{"formula": "C10H13N5O4", "sg": "P2_1", "xc": "r2SCAN+rVV10", "shortest H–O bond length [Å]": 0.98, "shortest H–N bond length [Å]": 1.02, "shortest C–H bond length [Å]": 1.08, "shortest C–N bond length [Å]": 1.31, "shortest C–O bond length [Å]": 1.40}
{"formula": "CeNi2Zn", "sg": "P6_3/mmc", "xc": "r²SCAN", "shortest Ni–Zn bond length [Å]": 2.49, "shortest Ce–Ni bond length [Å]": 2.86, "shortest Ce–Zn bond length [Å]": 2.97}
{"formula": "LaNi2Al3", "sg": "Cmcm", "xc": "r²SCAN", "shortest Ni–Al bond length [Å]": 2.39, "shortest La–Al bond length [Å]": 3.20}
{"formula": "CaW2Si2C", "sg": "P4/mmm", "xc": "r²SCAN", "shortest W–C bond length [Å]": 2.09, "distance between nearest silicon atoms [Å]": 2.39, "shortest Ca–C bond length [Å]": 2.72}
{"formula": "BaPt2Ga5", "sg": "Immm", "xc": "r²SCAN", "shortest Pt–Ga bond length [Å]": 2.39, "shortest Ba–Ga bond length [Å]": 3.48}
{"formula": "Fr2SiTe4", "sg": "C2/m", "xc": "r2SCAN+rVV10", "shortest Si–Te bond length [Å]": 2.45, "shortest Fr–Te bond length [Å]": 3.89}
{"formula": "ScHf3Ir4", "sg": "Pmmm", "xc": "r²SCAN", "shortest Hf–Ir bond length [Å]": 2.80, "shortest Sc–Ir bond length [Å]": 2.83}
{"formula": "Np2Ir3Zn", "sg": "R-3m", "xc": "r²SCAN", "shortest Ir–Zn bond length [Å]": 2.58, "shortest Np–Ir bond length [Å]": 2.98}
{"formula": "BaV7O9", "sg": "P4/mmm", "xc": "r2SCAN+U", "shortest V–O bond length [Å]": 1.91, "shortest Ba–O bond length [Å]": 2.82}
{"formula": "Ra3Y2Cu2PtO10", "sg": "C2/m", "xc": "r²SCAN", "shortest Cu–O bond length [Å]": 1.96, "shortest Pt–O bond length [Å]": 2.01, "shortest Y–O bond length [Å]": 2.28, "shortest Ra–O bond length [Å]": 2.57}
{"formula": "AgPdSe4", "sg": "P2/c", "xc": "r²SCAN", "distance between nearest selenium atoms [Å]": 2.40, "shortest Pd–Se bond length [Å]": 2.45, "shortest Ag–Se bond length [Å]": 2.61}
{"formula": "Sr3Cu4Zn4", "sg": "C2/m", "xc": "r²SCAN", "shortest Cu–Zn bond length [Å]": 2.44, "shortest Sr–Cu bond length [Å]": 3.09}
{"formula": "Nb9Te2S3", "sg": "P2_1/m", "xc": "r²SCAN", "shortest Nb–S bond length [Å]": 2.47, "distance between nearest niobium atoms [Å]": 2.84, "shortest Nb–Te bond length [Å]": 2.86}
{"formula": "CeYBr6", "sg": "C2/m", "xc": "r2SCAN+rVV10", "shortest Y–Br bond length [Å]": 2.78, "shortest Ce–Br bond length [Å]": 2.89}
{"formula": "KCuMnS3", "sg": "P2_1/m", "xc": "r²SCAN", "shortest Cu–S bond length [Å]": 2.26, "shortest Mn–S bond length [Å]": 2.37, "shortest K–S bond length [Å]": 3.20}
{"formula": "TaNiTe2", "sg": "P3m1", "xc": "r2SCAN+rVV10", "shortest Ni–Ta bond length [Å]": 2.49, "shortest Ni–Te bond length [Å]": 2.54}
{"formula": "Hf5VRh4", "sg": "P4/mmm", "xc": "r²SCAN", "shortest Hf–Rh bond length [Å]": 2.79, "shortest Hf–V bond length [Å]": 2.85}
{"formula": "Pu2O2BrCl", "sg": "P4mm", "xc": "r2SCAN+rVV10", "shortest Pu–O bond length [Å]": 2.32, "shortest Pu–Cl bond length [Å]": 3.10, "shortest Pu–Br bond length [Å]": 3.20}
{"formula": "Ca5PuS6", "sg": "C2/m", "xc": "r²SCAN", "shortest Ca–S bond length [Å]": 2.84, "shortest Pu–S bond length [Å]": 2.86}
{"formula": "CuInGa", "sg": "P4_2/mmc", "xc": "r²SCAN", "shortest Cu–Ga bond length [Å]": 2.62, "shortest Cu–In bond length [Å]": 2.62}
{"formula": "C8H4ClNO2", "sg": "Pna21", "xc": "r2SCAN+rVV10", "shortest H–N bond length [Å]": 1.03, "shortest C–H bond length [Å]": 1.08, "shortest C–O bond length [Å]": 1.21, "distance between nearest carbon atoms [Å]": 1.38, "shortest C–Cl bond length [Å]": 1.74}
{"formula": "NdPdSn", "sg": "P-62m", "xc": "r²SCAN", "shortest Pd–Sn bond length [Å]": 2.81, "shortest Nd–Pd bond length [Å]": 3.09}
{"formula": "KSc5S8", "sg": "C2/m", "xc": "r²SCAN", "shortest Sc–S bond length [Å]": 2.51, "shortest K–S bond length [Å]": 3.43}
{"formula": "NaZnAsO4", "sg": "P6_3", "xc": "r²SCAN", "shortest As–O bond length [Å]": 1.69, "shortest Zn–O bond length [Å]": 1.94, "shortest Na–O bond length [Å]": 2.31}
{"formula": "Ti6MnFe", "sg": "I4/mmm", "xc": "r²SCAN", "shortest Ti–Fe bond length [Å]": 2.56, "shortest Ti–Mn bond length [Å]": 2.56, "distance between nearest titanium atoms [Å]": 2.86}
{"formula": "RbTlZrTe3", "sg": "P2_1/m", "xc": "r2SCAN+rVV10", "shortest Zr–Te bond length [Å]": 2.79, "shortest Tl–Te bond length [Å]": 3.26, "shortest Rb–Te bond length [Å]": 3.60}
{"formula": "C12H10O4", "sg": "P-1", "xc": "r2SCAN+rVV10", "shortest H–O bond length [Å]": 1.02, "shortest C–H bond length [Å]": 1.08, "shortest C–O bond length [Å]": 1.21, "distance between nearest carbon atoms [Å]": 1.36}
{"formula": "Fe13Ir3", "sg": "P4/mmm", "xc": "r²SCAN", "distance between nearest iron atoms [Å]": 2.50, "shortest Fe–Ir bond length [Å]": 2.52}
{"formula": "FeNbO3F", "sg": "P21/m", "xc": "r2SCAN+U", "shortest Nb–O bond length [Å]": 1.78, "shortest Fe–O bond length [Å]": 1.95, "shortest Nb–F bond length [Å]": 2.13}
{"formula": "Ba2BiScS5", "sg": "Cmc2_1", "xc": "r2SCAN+rVV10", "shortest Sc–S bond length [Å]": 2.54, "shortest Bi–S bond length [Å]": 2.66, "shortest Ba–S bond length [Å]": 3.02}
{"formula": "YMnNiSi2", "sg": "I-4m2", "xc": "r²SCAN", "shortest Mn–Si bond length [Å]": 2.38, "shortest Ni–Si bond length [Å]": 2.38, "shortest Y–Si bond length [Å]": 3.05}
{"formula": "Mg2O(SO4)", "sg": "C2/m", "xc": "r²SCAN", "shortest S–O bond length [Å]": 1.45, "shortest Mg–O bond length [Å]": 1.91}